Calculated properties

Compound  System  Theory  Remark  Result
breaking of the Si-N bond by OH⁻(aq) in SiN_x modeled as the cluster Si(OH)3-NHSiH3  4 additional explicit water molecules, 1 M etchant, associative mechanism  ωB97M-V/SMD//B3LYP-D4  this method missed its lab check  complexation free energy at 25 °C (reactant complex minus separated reactants) -18.6 kJ mol⁻¹; Gibbs free energy of the first transition state (Si-O bond formation and H transfer) relative to the separated reactants at 25 °C 39.2 kJ mol⁻¹; Gibbs free energy of the first intermediate (adduct) relative to the separated reactants at 25 °C 9.9 kJ mol⁻¹; Gibbs free energy of the second transition state (H transfer) relative to the separated reactants at 25 °C 43.0 kJ mol⁻¹; ΔG(separated reactants → adduct Int2) at 25 °C 26.5 kJ mol⁻¹; ΔG of the product complex vs. separated reactants (25 °C) -46.1 kJ mol⁻¹
NH3-mediated hydrolytic cleavage of the Si–Si bond of the silicon model cluster SiF3-SiH3 in water  3 additional explicit water molecules, 1 M etchant, associative mechanism  r²SCAN-D4/SMD//B3LYP-D4  this method missed its lab check  complexation free energy at 25 °C (reactant complex minus separated reactants) 24.4 kJ mol⁻¹; ΔG_TS1 vs. isolated reactants (Si–O bond making plus 2 H transfers, T = 25 °C) 25.9 kJ mol⁻¹; Gibbs free energy of the first intermediate (adduct) relative to the separated reactants at 25 °C -36.4 kJ mol⁻¹; free energy of the Si–Si cleavage transition state TS2 at 25 °C relative to the reactants at infinite separation 35.5 kJ mol⁻¹; free energy of intermediate 2, with the bond cleaved and a new group on the centre, relative to the isolated reactants at 25 °C 18.2 kJ mol⁻¹; TS3 Gibbs energy vs. free reactants (2 H transfers, 25 °C) 12.1 kJ mol⁻¹
the aqueous cleavage of the Si-N bond of Si(NH2)F2-NHSiH3 (a cluster model of silicon nitride) by OH⁻ with N(CH3)4⁺  3 further explicit waters, etchant at 1 mol/L, its parts already together, associative path  LC-ωPBE-D3(BJ)/SMD//B3LYP-D4  this method missed its lab check  complexation free energy at 25 °C (reactant complex minus separated reactants) 30.7 kJ mol⁻¹; Gibbs free energy of the first intermediate (adduct) relative to the separated reactants at 25 °C -45.9 kJ mol⁻¹; Gibbs free energy of the second transition state (H transfer) relative to the separated reactants at 25 °C 8.5 kJ mol⁻¹; ΔG(separated reactants → adduct Int2) at 25 °C 5.5 kJ mol⁻¹; ΔG of the product complex vs. separated reactants (25 °C) -65.2 kJ mol⁻¹
aqueous cleavage of the Si-C bond of SiF3-C2H5 (a cluster model of a low-k film, as made or after a plasma) by HF2⁻  3 additional explicit water molecules, 1 M etchant, associative mechanism  ωB97M-V/C-PCM//B3LYP-D4  this method missed its lab check  complexation free energy at 25 °C (reactant complex minus separated reactants) 32.9 kJ mol⁻¹; ΔG‡(TS1) vs. separated reactants (Si–F formation, 25 °C) 37.6 kJ mol⁻¹; Gibbs free energy of the first intermediate (adduct) relative to the separated reactants at 25 °C 11.0 kJ mol⁻¹; Gibbs energy change from the separated reactants to transition state 2 (formation of the Si–F bond accompanied by hydrogen transfer) at 25 °C 41.9 kJ mol⁻¹; ΔG(separated reactants → adduct Int2) at 25 °C 46.3 kJ mol⁻¹; Gibbs energy of the third transition state relative to the separated reactants (Si-C breaking and H transfer, 25 °C) 116.9 kJ mol⁻¹
Ti–O bond cleavage in the titanium silicate cluster model TiF3–OSi(OH)3 by HF with H3O⁺ in aqueous solution  microsolvated by 3 additional H2O, c(preassociated etchant) = 1 mol/L, entering ligand first adds to the metal center  LC-ωPBE-D3(BJ)/SMD//B3LYP-D4  this method missed its lab check; includes the metal's uptake of water; the metal may hold too few waters; forms with a further bridge, which can be much lower, were left out  complexation free energy at 25 °C (reactant complex minus separated reactants) -1.7 kJ mol⁻¹; Gibbs free energy of the first transition state (Ti-F bond formation and H transfer) relative to the separated reactants at 25 °C 16.6 kJ mol⁻¹; relative free energy ΔG of IM1 at 25 °C (bond still intact, new ligand other than water at the metal centre, separated reactants taken as zero) -18.2 kJ mol⁻¹; Gibbs free energy of the second transition state (H transfer) relative to the separated reactants at 25 °C -15.4 kJ mol⁻¹; ΔG(IM2) relative to isolated reactants (bond unbroken, new metal-bound group other than H₂O, T = 25 °C) -24.3 kJ mol⁻¹; G_rel of the 3rd TS (Ti-O bond-breaking step, T = 25 °C, zero at isolated reactants) 8.3 kJ mol⁻¹
aqueous-phase H3PO4 attack cleaving the Ge–N linkage of the GeF3-NHGe(OH)3 cluster representing an oxidized germanium nitride surface  3 additional explicit water molecules, 1 M etchant, associative mechanism  PBE0-D3(BJ)/SMD//B3LYP-D4  this method missed its lab check  complexation free energy at 25 °C (reactant complex minus separated reactants) 16.8 kJ mol⁻¹; Gibbs free energy of the first intermediate (adduct) relative to the separated reactants at 25 °C -33.9 kJ mol⁻¹; Gibbs free energy of the second transition state (H transfer) relative to the separated reactants at 25 °C -14.7 kJ mol⁻¹; ΔG(separated reactants → adduct Int2) at 25 °C -24.2 kJ mol⁻¹; free energy of adduct intermediate IM3 with respect to the isolated reactants at 25 °C -66.2 kJ mol⁻¹; ΔG_TS4 relative to the sum of the isolated reactants (H transfer, T = 25 °C) -68.6 kJ mol⁻¹
aqueous-phase scission of the silicon–oxygen bond in SiF3-OSiH3 (a molecular model for SiO2) by HF  4 additional explicit water molecules, 1 M etchant, associative mechanism  PBE0-D3(BJ)/SMD//B3LYP-D4  this method missed its lab check  complexation free energy at 25 °C (reactant complex minus separated reactants) 25.7 kJ mol⁻¹; Gibbs free energy of the first intermediate (adduct) relative to the separated reactants at 25 °C -0.5 kJ mol⁻¹; Gibbs energy at 25 °C of the second transition state, where the silicon–oxygen bond forms, referenced to infinitely separated reactants 21.3 kJ mol⁻¹; ΔG(separated reactants → adduct Int2) at 25 °C 15.5 kJ mol⁻¹; free energy of adduct intermediate IM3 with respect to the isolated reactants at 25 °C 5.6 kJ mol⁻¹; ΔG_TS4 relative to the sum of the isolated reactants (Si-O scission, T = 25 °C) 26.6 kJ mol⁻¹
hydrolysis of the Si–Ge bond in the SiGe cluster model SiH2(GeH3)-GeH3 by H2O in aqueous solution  neat H₂O, direct path not via an adduct, 2 added explicit H₂O  ωB97M-V/SMD//B3LYP-D4  this method missed its lab check  complexation free energy at 25 °C (reactant complex minus separated reactants) 19.4 kJ mol⁻¹; free energy at 25 °C of the bond-cleaved intermediate with a new group on the centre, relative to the isolated reactants 108.4 kJ mol⁻¹; ΔG of the product complex vs. separated reactants (25 °C) -31.6 kJ mol⁻¹
OH⁻-induced Si–N bond scission at the Si(NH2)2-NH unit of the silicon nitride model ring Si(NH2)2NH(SiH2NH)3 in water  3 additional explicit water molecules, 1 M etchant, associative mechanism  ωB97M-V/C-PCM//B3LYP-D4  this method missed its lab check  complexation free energy at 25 °C (reactant complex minus separated reactants) 37.6 kJ mol⁻¹; ΔG‡(TS1) vs. separated reactants (Si–O formation, 25 °C) 65.0 kJ mol⁻¹; free energy of the adduct intermediate relative to the isolated reactants at 25 °C 25.6 kJ mol⁻¹; Gibbs free energy of TS2 (Si–N bond cleavage with H transfer) relative to the separated reactants at 25 °C 83.6 kJ mol⁻¹; ΔG of the product complex vs. separated reactants (25 °C) -18.5 kJ mol⁻¹
attack of aqueous HBr that severs the Zn–O bond of Zn(OH)(H2O)2–OZn(OH)(H2O)2 (a molecular model of indium, gallium, zinc or tin oxides such as IGZO or ITO)  microsolvated by 3 additional H2O, c(preassociated etchant) = 1 mol/L, entering ligand first adds to the metal center  PBE0-D3(BJ)/SMD//B3LYP-D4  this method missed its lab check; includes the metal's uptake of water; the metal may hold too few waters; forms with a further bridge, which can be much lower, were left out  complexation free energy at 25 °C (reactant complex minus separated reactants) -54.1 kJ mol⁻¹; ΔG‡(TS1) vs. separated reactants (Zn–Br formation, 25 °C) -46.5 kJ mol⁻¹
the aqueous cleavage of the Si-O bond of Si(OH)3-OH by H3PO4  1 further explicit water, etchant at 1 mol/L, associative path  ωB97M-V/C-PCM//B3LYP-D4  this method missed its lab check  complexation free energy at 25 °C (reactant complex minus separated reactants) 4.0 kJ mol⁻¹; Gibbs free energy of the first intermediate (adduct) relative to the separated reactants at 25 °C 54.6 kJ mol⁻¹; Gibbs free energy of the second transition state (H transfer) relative to the separated reactants at 25 °C 55.6 kJ mol⁻¹; ΔG(separated reactants → adduct Int2) at 25 °C 30.2 kJ mol⁻¹; G_rel of the 3rd TS (Si-O bond-breaking step, T = 25 °C, zero at isolated reactants) 32.2 kJ mol⁻¹; ΔG of the product complex vs. separated reactants (25 °C) 11.1 kJ mol⁻¹
aqueous cleavage of the Si-O bond of Si(C(CH3)3)(CH3)2-OSiH3 (a cluster model of a silylated oxide or low-k film) by water  neat H₂O, direct path not via an adduct, 3 added explicit H₂O  ωB97M-V/C-PCM//B3LYP-D4  this method missed its lab check  complexation free energy at 25 °C (reactant complex minus separated reactants) 26.1 kJ mol⁻¹; Gibbs energy of activation Δ‡G at 25 °C referenced to the separated reactants (Si–O bond making and breaking, 4 hydrogen transfers) 172.8 kJ mol⁻¹; ΔG of the product complex vs. separated reactants (25 °C) 30.8 kJ mol⁻¹
aqueous oxidation of the Si-H bond of SiH-H on an edge of a ten-atom cage cut from silicon and capped with H, as on a (100) face (a cluster model of silicon) by H2SO5  concerted oxidation pathway, 3 extra explicit waters, 1 mol L⁻¹ pre-associated etchant  LC-ωPBE-D3(BJ)/SMD//B3LYP-D4  this method missed its lab check  complexation free energy at 25 °C (reactant complex minus separated reactants) 28.2 kJ mol⁻¹; ΔG‡ (separated-reactant reference), Si-O and H-O formation with Si-H and O-O rupture and H transfer, 25 °C 153.8 kJ mol⁻¹; ΔG of the product complex vs. separated reactants (25 °C) -410.6 kJ mol⁻¹
acid hydrolysis of the Mo–O bond in the MoO3 cluster model MoO2(OH)-OMoO2OH by aqueous H3O⁺  1 extra explicit H2O, etchant concentration 1 mol/L, hydrolytic mechanism  LC-ωPBE-D3(BJ)/SMD//B3LYP-D4  this method missed its lab check; includes the metal's uptake of water; the metal may hold too few waters; with so few waters the separated reactants lie too high, so the etchant seems too reactive; forms with a further bridge, which can be much lower, were left out  complexation free energy at 25 °C (reactant complex minus separated reactants) 14.7 kJ mol⁻¹; ΔG of the product complex vs. separated reactants (25 °C) 53.5 kJ mol⁻¹
aqueous-phase scission of the germanium–oxygen bond in Ge(OH)3-OGe(OH)3 (a molecular model for GeO2) by HF  2 additional explicit water molecules, 1 M etchant, associative mechanism  ωB97M-V/SMD//B3LYP-D4  this method missed its lab check  complexation free energy at 25 °C (reactant complex minus separated reactants) 14.3 kJ mol⁻¹; Gibbs free energy of the first transition state (Ge-F bond formation and H transfer) relative to the separated reactants at 25 °C 40.3 kJ mol⁻¹; Gibbs free energy of the first intermediate (adduct) relative to the separated reactants at 25 °C 24.9 kJ mol⁻¹; ΔG(separated reactants → adduct Int2) at 25 °C 12.1 kJ mol⁻¹; ΔG of the product complex vs. separated reactants (25 °C) 14.0 kJ mol⁻¹
Ge(OH)F2-OSiH3 + HF2⁻ reaction (aqueous, Ge-O cleavage, SiGe oxide cluster model)  3 additional explicit water molecules, 1 M etchant, associative mechanism  ωB97M-V/C-PCM//B3LYP-D4  this method missed its lab check  complexation free energy at 25 °C (reactant complex minus separated reactants) 19.3 kJ mol⁻¹; Gibbs free energy of the first intermediate (adduct) relative to the separated reactants at 25 °C -38.2 kJ mol⁻¹; Gibbs energy change from the separated reactants to transition state 2 (formation of the Ge–F bond accompanied by hydrogen transfer) at 25 °C -17.8 kJ mol⁻¹; ΔG(separated reactants → adduct Int2) at 25 °C -38.5 kJ mol⁻¹; free energy of adduct intermediate IM3 with respect to the isolated reactants at 25 °C -54.2 kJ mol⁻¹; ΔG_TS4 relative to the sum of the isolated reactants (Ge-O scission, T = 25 °C) -27.4 kJ mol⁻¹
Si(CF3)(OH)2-OSiH3 + H3PO4 Si-O bond-cleavage step in water, on a cluster model of a low-κ film or silane monolayer  3 additional explicit water molecules, 1 M etchant, associative mechanism  PBE0-D3(BJ)/SMD//B3LYP-D4  this method missed its lab check  complexation free energy at 25 °C (reactant complex minus separated reactants) 14.2 kJ mol⁻¹; ΔG‡(TS1) vs. separated reactants (Si–O formation, 25 °C) 31.4 kJ mol⁻¹; Gibbs free energy of the first intermediate (adduct) relative to the separated reactants at 25 °C 24.9 kJ mol⁻¹; ΔG(separated reactants → adduct Int2) at 25 °C 39.0 kJ mol⁻¹; G_rel of the 3rd TS (Si-O bond-breaking step, T = 25 °C, zero at isolated reactants) 50.7 kJ mol⁻¹; ΔG of the product complex vs. separated reactants (25 °C) 18.6 kJ mol⁻¹
the aqueous cleavage of the Ge-O bond of Ge(OH)F2-OSiH3 (a cluster model of SiGe's oxide) by HCl  3 further explicit waters, etchant at 1 mol/L, its parts already together, associative path  ωB97M-V/C-PCM//B3LYP-D4  this method missed its lab check  complexation free energy at 25 °C (reactant complex minus separated reactants) 29.5 kJ mol⁻¹; ΔG‡(TS1) vs. separated reactants (Ge–Cl formation, 25 °C) 30.0 kJ mol⁻¹; Gibbs free energy of the first intermediate (adduct) relative to the separated reactants at 25 °C -4.7 kJ mol⁻¹; Gibbs energy change from the separated reactants to transition state 2 (formation of the Ge–O bond accompanied by hydrogen transfer) at 25 °C 10.3 kJ mol⁻¹; ΔG(separated reactants → adduct Int2) at 25 °C -22.3 kJ mol⁻¹; TS3 Gibbs energy vs. free reactants (2 H transfers, 25 °C) 3.9 kJ mol⁻¹
the aqueous cleavage of the Sc-O bond of Sc(OH)2(H2O)-OSc(OH)2(H2O) (a cluster model of Sc2O3) by HF with H3O⁺  3 further explicit waters, etchant at 1 mol/L, its parts already together, a path on which the metal first binds the new group  r²SCAN-D4/SMD//B3LYP-D4  this method missed its lab check; includes the metal's uptake of water; the metal may hold too few waters; forms with a further bridge, which can be much lower, were left out  complexation free energy at 25 °C (reactant complex minus separated reactants) -156.7 kJ mol⁻¹; ΔG‡(TS1) vs. separated reactants (Sc–F formation, 25 °C) -135.1 kJ mol⁻¹; Gibbs energy of the Sc–O cleavage transition state (TS2) at 25 °C measured from the reactants at infinite separation -140.9 kJ mol⁻¹; ΔG of the product complex vs. separated reactants (25 °C) -175.0 kJ mol⁻¹
the aqueous cleavage of the Ge-O bond of Ge(OH)3-OGe(OH)3 (a cluster model of GeO2) by acid hydrolysis with H3O⁺  2 further explicit waters, etchant at 1 mol/L, associative path  ωB97M-V/C-PCM//B3LYP-D4  this method missed its lab check; probably too high, as the hydronium must stay beside the bond  complexation free energy at 25 °C (reactant complex minus separated reactants) 24.8 kJ mol⁻¹; ΔG‡(TS1) vs. separated reactants (Ge–O formation, 25 °C) 38.9 kJ mol⁻¹; Gibbs free energy of the first intermediate (adduct) relative to the separated reactants at 25 °C 37.0 kJ mol⁻¹; ΔG(separated reactants → adduct Int2) at 25 °C 42.9 kJ mol⁻¹; ΔG of the product complex vs. separated reactants (25 °C) 34.1 kJ mol⁻¹
hydrolytic cleavage of the Si-C bond in aqueous Si(CH3)(OH)2-CH3 (a cluster representing a low-k OSG dielectric)  dissociative pathway, +3 explicit H2O, plain water  DLPNO-CCSD(T)/CBS//B3LYP-D4 plus ωB97M-V/SMD solvation  this method missed its lab check  complexation free energy at 25 °C (reactant complex minus separated reactants) 14.0 kJ mol⁻¹; Gibbs energy of the first transition state relative to the separated reactants (Si-C breaks and 3 H transfers, 25 °C) 215.4 kJ/mol; Gibbs energy of the reaction intermediate referenced to the infinitely separated reactants (after bond scission, with no group in its place, 25 °C) 117.8 kJ mol⁻¹; ΔG of the product complex vs. separated reactants (25 °C) -80.9 kJ mol⁻¹
aqueous-phase Si-O bond breaking of the silylated oxide or low-k film cluster model Si(CH2CH2CF3)(CH3)2-OSiH3 by HF  3 additional explicit water molecules, 1 M etchant, associative mechanism  ωB97M-V/SMD//B3LYP-D4  this method missed its lab check  complexation free energy at 25 °C (reactant complex minus separated reactants) 29.8 kJ mol⁻¹; free energy of the adduct intermediate relative to the isolated reactants at 25 °C 106.1 kJ mol⁻¹; ΔG of the product complex vs. separated reactants (25 °C) 20.8 kJ mol⁻¹
aqueous-phase scission of the aluminum–nitrogen bond in AlCl2(H2O)-NHAl(OH)2(H2O) (a molecular model for AlN) by HCl  microsolvated by 3 additional H2O, c(preassociated etchant) = 1 mol/L, entering ligand first adds to the metal center  ωB97M-V/C-PCM//B3LYP-D4  this method missed its lab check; a structure keeps a stray imaginary mode; includes the metal's uptake of water; the metal may hold too few waters; forms with a further bridge, which can be much lower, were left out  complexation free energy at 25 °C (reactant complex minus separated reactants) -49.9 kJ mol⁻¹
silicon nitride wet-etch step in which aqueous H3O⁺ breaks the Si-N bond of the model cluster SiF3-NHSiH3 by acid hydrolysis  no additional explicit waters, 1 M etchant, associative pathway  ωB97M-V/C-PCM//B3LYP-D4  this method missed its lab check; with so few waters the separated reactants lie too high, so the etchant seems too reactive  complexation free energy at 25 °C (reactant complex minus separated reactants) -1.4 kJ mol⁻¹; ΔG‡(TS1) vs. separated reactants (Si–O formation, 25 °C) 1.0 kJ mol⁻¹; free energy of the adduct intermediate relative to the isolated reactants at 25 °C -31.4 kJ mol⁻¹; Gibbs free energy of TS2 (Si–N bond cleavage with H transfer) relative to the separated reactants at 25 °C 63.3 kJ mol⁻¹; ΔG of the product complex vs. separated reactants (25 °C) -103.0 kJ mol⁻¹
Si-Si bond rupture of Si(OH)2-Si under attack by HF2⁻ (with NH4⁺) in aqueous solution, on an edge of a ten-atom cage of silicon with H caps, as on a (100) face (cluster model)  3 extra explicit H2O, [preassociated etchant] = 1 M, associative mechanism  r²SCAN-D4/SMD//B3LYP-D4  this method missed its lab check  complexation free energy at 25 °C (reactant complex minus separated reactants) 5.2 kJ mol⁻¹; ΔG‡(TS1) vs. separated reactants (Si–F formation, 25 °C) 48.4 kJ mol⁻¹; Gibbs free energy of the first intermediate (adduct) relative to the separated reactants at 25 °C 40.2 kJ mol⁻¹; free energy of the Si–Si cleavage transition state TS2 at 25 °C relative to the reactants at infinite separation 39.1 kJ mol⁻¹; free energy of intermediate 2, with the bond cleaved and a new group on the centre, relative to the isolated reactants at 25 °C 19.7 kJ mol⁻¹; TS3 Gibbs energy vs. free reactants (3 H transfers, 25 °C) 18.3 kJ mol⁻¹
the aqueous oxidation of the Si-Si bond of SiF3-Si(SiH3)2GeH3 (a cluster model of SiGe) by peracetic acid  3 further explicit waters, etchant at 1 mol/L, multistep oxidation  r²SCAN-D4/SMD//B3LYP-D4  this method missed its lab check  complexation free energy at 25 °C (reactant complex minus separated reactants) 25.5 kJ mol⁻¹; Gibbs free energy of the first transition state (Si-O bond formation and H transfer) relative to the separated reactants at 25 °C 25.1 kJ mol⁻¹; free energy of the adduct intermediate relative to the isolated reactants at 25 °C 8.6 kJ mol⁻¹; Gibbs energy at 25 °C of the second activated complex (formation of Si–O, scission of Si–Si and O–O, transfer of hydrogen) taking the separated reactants as zero 4.1 kJ mol⁻¹; ΔG of the product complex vs. separated reactants (25 °C) -476.9 kJ mol⁻¹
Si-Si scission by HF2⁻(aq) (Si model cluster: SiH(SiH3)2-SiH3)  no further explicit waters, etchant at 1 mol/L, direct path with no adduct  PBE0-D3(BJ)/SMD//B3LYP-D4  this method missed its lab check; with so few waters the separated reactants lie too high, so the etchant seems too reactive  complexation free energy at 25 °C (reactant complex minus separated reactants) 32.2 kJ mol⁻¹; free energy of TS1 (forming Si-F, breaking Si-Si) relative to isolated reactants at 25 °C 91.9 kJ mol⁻¹; free energy at 25 °C of the bond-cleaved intermediate with a new group on the centre, relative to the isolated reactants 89.0 kJ mol⁻¹; Gibbs free energy of the second transition state (H transfer) relative to the separated reactants at 25 °C 89.1 kJ mol⁻¹; ΔG of the product complex vs. separated reactants (25 °C) -30.7 kJ mol⁻¹
aqueous-phase scission of the zinc–selenium bond in Zn(OH)(H2O)2-SeH (a molecular model for ZnSe) by HBr  microsolvated by 3 additional H2O, c(preassociated etchant) = 1 mol/L, entering ligand first adds to the metal center  LC-ωPBE-D3(BJ)/SMD//B3LYP-D4  this method missed its lab check; includes the metal's uptake of water; the metal may hold too few waters  complexation free energy at 25 °C (reactant complex minus separated reactants) -54.2 kJ mol⁻¹; ΔG‡(TS1) vs. separated reactants (Zn–Br formation, 25 °C) -39.9 kJ mol⁻¹; Gibbs energy with respect to the infinitely separated reactants of the intermediate with the bond intact and a new group other than water coordinated to the metal at 25 °C -74.6 kJ mol⁻¹; Gibbs energy of the Zn–Se cleavage transition state (TS2) at 25 °C measured from the reactants at infinite separation -18.0 kJ mol⁻¹; ΔG of the product complex vs. separated reactants (25 °C) -27.1 kJ mol⁻¹
aqueous-phase oxidation of Zn(OH)(H2O)2-TeH (a model cluster for ZnTe) with H2O2 at the Zn-Te bond  3 additional explicit water molecules, 1 M etchant, stepwise oxidation  ωB97M-V/SMD//B3LYP-D4  this method missed its lab check; includes the metal's uptake of water; the metal may hold too few waters  complexation free energy at 25 °C (reactant complex minus separated reactants) -2.6 kJ mol⁻¹; Gibbs free energy of the first transition state (Zn-O bond formation and H transfer) relative to the separated reactants at 25 °C 32.6 kJ mol⁻¹; Gibbs energy with respect to the infinitely separated reactants of the intermediate with the bond intact and a new group other than water coordinated to the metal at 25 °C 0.8 kJ mol⁻¹; ΔG of the product complex vs. separated reactants (25 °C) -194.3 kJ mol⁻¹
the aqueous oxidation of the Si-Si bond of SiH3-SiH3 (a cluster model of silicon) by H2O2  6 further explicit waters, etchant at 1 mol/L, multistep oxidation  LC-ωPBE-D3(BJ)/SMD//B3LYP-D4  this method missed its lab check  complexation free energy at 25 °C (reactant complex minus separated reactants) 32.3 kJ mol⁻¹; ΔG_TS1 vs. isolated reactants (Si–O bond making plus 2 H transfers, T = 25 °C) 103.3 kJ mol⁻¹; free energy of the adduct intermediate relative to the isolated reactants at 25 °C 94.4 kJ mol⁻¹; G(TS2) − G(separated reactants) at 25 °C (TS2: Si–O formation, Si–Si and O–O cleavage, 2 H transfers) 152.8 kJ mol⁻¹; ΔG of the product complex vs. separated reactants (25 °C) -461.1 kJ mol⁻¹
acid hydrolysis of the Sn–O bond in the SnO2 cluster model Sn(OH)2F-OSn(OH)3 by aqueous H3O⁺  3 additional explicit water molecules, 1 M etchant, hydrolysis  r²SCAN-D4/SMD//B3LYP-D4  this method missed its lab check; includes the metal's uptake of water; the metal may hold too few waters; forms with a further bridge, which can be much lower, were left out  complexation free energy at 25 °C (reactant complex minus separated reactants) -117.0 kJ mol⁻¹; free energy barrier to Sn–O bond breaking measured from the isolated reactants at 25 °C -66.7 kJ mol⁻¹
Si–O scission (cluster: Si(CH3)(OH)2-OSiH3, model for: low-k OSG, etchant: aq. HF2⁻)  1 extra explicit H2O, 1 M etchant, associative mechanism  PBE0-D3(BJ)/SMD//B3LYP-D4  this method missed its lab check; with so few waters the separated reactants lie too high, so the etchant seems too reactive  complexation free energy at 25 °C (reactant complex minus separated reactants) 5.2 kJ mol⁻¹; ΔG‡(TS1) vs. separated reactants (Si–F formation, 25 °C) 58.8 kJ mol⁻¹; free energy of the adduct intermediate relative to the isolated reactants at 25 °C 48.9 kJ mol⁻¹; Gibbs free energy of TS2 (Si–O bond cleavage with H transfer) relative to the separated reactants at 25 °C 59.2 kJ mol⁻¹; ΔG of the product complex vs. separated reactants (25 °C) 5.9 kJ mol⁻¹